Computed values

[Ge(H₂PO₄)(OH)(H₂O)] (solvent: water), trigonal pyramidal, singlet, ligand bound by 1 phosphoryl O, protonated at phosphoryl O ×2; ligand, in any protonation state: phosphate / B3LYP-D4/C-PCM with no outer waters / d(Ge–O_phosphoryl) 1.950 angstrom / Ge–O(hydroxide) bond distance 1.875 angstrom / Ge–OH2 bond length 2.191 angstrom